Formula, Space group, System, Method, Remark, Result
ZrSn2Se6, -, sheet, HSE, -, conduction band minimum below the vacuum level 5.63 eV
ordered Mg₀.₂₅Cd₀.₇₅S₀.₇₅Te₀.₂₅, "Cm, No. 8", "Sb at the Te position (next to 3 Cd and 1 Mg), 1 in 4", r²SCAN, doubtful, cell spin magnetic moment 0.333 Bohr magnetons; maximum site-projected spin moment 0.105 Bohr magnetons
Zn₃Au₂Nb(101) surface, "P4/mmm, No. 123", 8.3 Å film, r²SCAN, -, surface energy γ 1.34 J/m²
LiSrP, P63/mmc, "(11-20) surface, 4.3 Å film", TASK, -, calculated minimum direct band gap 1.742 eV
Mg₂Si₃O₈(110) surface, "C2/m, No. 12", 4.7 Å film, optB88-vdW, -, conduction band minimum below the vacuum level 4.05 eV
MoTaSi, "Ima2, No. 46", -, GGA-PBEsol, -, average DOS within approximately ±0.2 eV of the Fermi level 0.782 states/eV per atom; shear modulus (VRH average) 118.3 GPa; Young's modulus E in the Hill approximation 304.8 GPa; Hill-averaged Poisson ratio 0.288; polycrystalline longitudinal sound velocity 5.953 km/s; transverse wave speed cT in a polycrystalline solid 3.246 km/s
In₂NiPd, "Fm3̄m, No. 225", -, GGA-PBEsol, -, ΔHf -0.30 eV atom⁻¹
CoMnTe₂, "P4̄m2, No. 115", "nanosheet, 2 layers", PBEsol+DMFT, -, largest persistent d-electron local moment in the paramagnet 3.206 Bohr magnetons; max. instantaneous d moment 3.457 Bohr magnetons
YBaNO(100) surface, "Pca2₁, No. 29", 10.7 Å film, GGA-PBEsol, -, surface energy γ 0.84 J/m²
Pd₄RuFe₃Sc₈, "I4/mmm, No. 139", -, SevenNet-0 (machine-learned potential), -, compression modulus 124 GPa
GaSb(100) surface, "I4̄m2, No. 119", 5.5 Å film, r²SCAN, doubtful, average DOS within approximately ±0.2 eV of the Fermi level 0.360 states/eV per atom
WB₄(101̄0) surface, "P6₃/mmc, No. 194", 5.1 Å film, GGA-PBEsol, -, surface energy γ 3.00 J/m²
ZnCaPH(112̄0) surface, "R3̄m, No. 166", 8.0 Å film, DFT-LDA, -, calculated minimum direct band gap 1.159 eV
SnLiAs(101̄1) surface, "R3̄m, No. 166", 7.2 Å film, GAM, -, calculated Eg 0.24 eV
In₃NiPd(112̄0) surface, "P3̄m1, No. 164", 6.7 Å film, HSE, -, work function 4.35 eV
Ni₁₄MnMo, "P4/mmm, No. 123", -, r²SCAN, -, lattice parameter a 4.991 Å; unit-cell parameter c 7.053 Å
Pd₉Ca₃B₂Ge, "P3̄m1, No. 164", "Al at the B position, 1 in 4", r²SCAN, -, lattice parameter a 5.770 Å; unit-cell parameter c 9.272 Å; mean dopant–neighbour distance over the 6 closest atoms 2.494 Å; volumetric strain based on volume per atom 4.805 %
TiHfN(112̄0) surface, "P3m1, No. 156", 9.3 Å film, SOGGA, doubtful: it includes the strain energy of another functional's geometry, surface energy γ 2.53 J/m²
Ni₅Fe₄, "Immm, No. 71", -, r²SCAN, -, average volume per atom 11.2 Å³ per atom
La4AsTe3, Cmmm, "Cl substituting for Te (site 2 of 2), 1 in 12", r²SCAN, -, average DOS within approximately ±0.4 eV of the Fermi level 0.542 states/eV per atom
SnCd₂MgO₄, "Amm2, No. 38", "neutral Mg self-interstitial, 32-atom cell", PBEsol+D3(BJ), doubtful, cell spin magnetic moment 0.220 Bohr magnetons; maximum site-projected spin moment 0.058 Bohr magnetons
Ac2S2Te, P-3m1, "(11-20) surface, 4.8 Å film", TASK, -, conduction band minimum below the vacuum level 1.06 eV
Nb2PtSi2, P4/mbm, "neutral Si-on-Pt antisite, 30-atom cell", vdW-DF2, -, average DOS within approximately ±0.4 eV of the Fermi level 0.567 states/eV per atom
Al₆Ga₂N₇P, "P3m1, No. 156", "Mg at the Al position (site 6 of 6), 1 in 18", GGA-PBEsol, -, substitutional energy 0.14 eV
V6RhPd, Pm-3, "neutral C interstitial, 32-atom cell, from the pure elements", HSE, doubtful: it includes the strain energy of another functional's geometry, formation energy 1.01 eV
NiCoRu₆W₈, "Cmmm, No. 65", -, GGA-PBEsol, -, average DOS within approximately ±0.4 eV of the Fermi level 0.815 states/eV per atom; mixing enthalpy with respect to I4/mmm W₄Ru₃Co and I4/mmm W₄Ru₃Ni 0.376 meV atom⁻¹
Y4ScAg5, P4/mmm, -, PET-OMAD-S (machine-learned potential), -, ΔHf -0.33 eV atom⁻¹
GaIrGe₂(001) surface, "Cmcm, No. 63", 11.7 Å film, GGA-PBEsol, -, average DOS within approximately ±0.2 eV of the Fermi level 0.328 states/eV per atom
Al₆NiIrRu₄, "P4mm, No. 99", -, optPBE-vdW, -, average DOS within approximately ±0.4 eV of the Fermi level 0.531 states/eV per atom
La3Pd2NiSn3, P-62m, "(10-10) surface, 13.1 Å film", r²SCAN+rVV10, -, average DOS within approximately ±0.2 eV of the Fermi level 0.472 states/eV per atom
BiInO₂, -, "(101̄0)-oriented film, about 9 Å thick (on the ordered crystal's own axes), with Sb for the outermost Bi", HSE, doubtful, average DOS within approximately ±0.2 eV of the Fermi level 0.139 states/eV per atom
CrInS₃, "Cmc2₁, No. 36", "nanosheet, 2 layers", r²SCAN, -, maximum site-projected spin moment 2.933 Bohr magnetons